Computed values

- ordered Zr₀.₅Ti₀.₅SSe in Pm, no. 6: PBE+D3(BJ) volume 21.1 Å³/atom
- Sn3S5Se in Cm, sheet, 1 layer: PBEsol+D3(BJ) (remark: doubtful) ionization potential 6.19 eV
- Al2B3N5 in C2, neutral B vacancy (site 2 of 2), 30-atom cell: GGA-PBEsol net spin moment of the cell 3 μB, largest spin moment on one atom 0.232 μB
- GeSb₂Te₄ in R3m, no. 160, two-dimensional crystal, 1 layer: optB88-vdW (remark: doubtful) electron affinity 4.40 eV
- ordered TlCl₀.₅Br₀.₅ (112̄0) in R3̄m, no. 166, 9.1 Å film: GGA-PBEsol surface energy 0.14 J/m2
- ordered Sc₀.₆Al₀.₄N (010) in Immm, no. 71, 4.4 Å film: LDA (remark: doubtful: it includes the strain energy of another functional's geometry) surface energy 1.34 J/m2
- cubic ZrOS (001), 8.5 Å film: SevenNet-0+D3(BJ) (machine-learned potential) surface energy 1.63 J/m2
- ferroelectric NbLiO₃ (112̄0), 5.2 Å film: SevenNet-0+D3(BJ) (machine-learned potential) surface energy 1.13 J/m2